Calculated properties

K₂PbSSe (space group P2₁/m, #11), (0 1 0) facet, 8.6 Å thick film by GGA-PBEsol => computed band gap 1.89 eV
NiGe, (10-10) film, about 10 Å thick, with Co for the outermost Ni by GGA-PBEsol => workfunction 4.68 eV
As₃GeNi₄Y₂ (space group P-4m2, #115), neutral Ni-on-As antisite (4-fold site), 30 atoms per supercell, pure elements as reference by HSE (remark: doubtful: it includes the strain energy of another functional's geometry) => E_form 0.62 eV
Ge2PtS2Te2 (space group C2/m), sheet, 1 layer by PET-OMAD-S+D3(BJ) (machine-learned potential) => cleavage energy 0.69 J m⁻²
CGe₆Si₇ (space group R3, #146), neutral F interstitial, supercell size: 28 atoms by r2SCAN0 (remark: doubtful) => computed largest spacing between adjacent energy levels near the Fermi level 1.251 eV, cell spin magnetic moment 0.000 Bohr magnetons, largest local spin magnetic moment μ_spin 0.000 Bohr magnetons
FeNiTe (space group P-3m1, #164), 2D form, 2 ML by rVV10 (remark: doubtful: differences from other cells or methods may come from unequal k-meshes, smearings or other settings) => largest local spin magnetic moment μ_spin 2.424 Bohr magnetons, magnetocrystalline anisotropy energy (MAE, easy axis positive) 0.007 meV/atom, magnetocrystalline anisotropy energy per unit film area (positive for an easy axis) 0.093 mJ/m²
AsNa₂Tl (space group P2₁/m, #11), (0 1 0) facet, 9.1 Å thick film by optPBE-vdW => computed smallest valence-to-conduction band gap at the same k-point 0.421 eV
AlCu₄Mo (space group C2, #5) by v2-sregTM => computed band gap 0.00 eV
sanmartinite (O₄WZn) by sX-LDA => computed largest spacing between adjacent energy levels near the Fermi level 4.211 eV, computed HOMO-LUMO gap 4.211 eV
kesterite Cu₂GeS₄Zn, substitutional Rh impurity at the Ge site, site fraction 1/4 by GGA-PBEsol => cell spin magnetic moment 1 Bohr magnetons, largest local spin magnetic moment μ_spin 0.441 Bohr magnetons
Ca₄MgTe₅ (space group R-3m, #166), (11-20) facet, 6.6 Å thick film by TASK => VBM depth below vacuum 4.04 eV
MnSiSr, film, in (100) orientation,, about 10 Å thick, orientation given in the ordered crystal's axes, with calcium in place of the outermost strontium by PBEsol+DMFT => largest persistent d-electron local moment in the paramagnet 2.453 Bohr magnetons, largest instantaneous d-shell magnetic moment 2.852 Bohr magnetons